[DFT-HSE06] 4H-SiC (P63mc), vacancy of Si, 4H polytype, charge -1, spin 3/2, on the hexagonal site of Si, about C3v symmetry, nucleus: C with 4 Si at 1.88 to 1.91 Å, 2.96 Å from the atom with the most spin, mean of 3 alike: principal ¹³C hyperfine coupling constant of smallest magnitude = 4.01 MHz, intermediate-magnitude principal value of the ¹³C hyperfine tensor = 4.09 MHz, ¹³C hyperfine principal value Azz (largest in magnitude) = 7.47 MHz, core-polarization contribution to the ¹³C isotropic hyperfine coupling constant = -1.03 MHz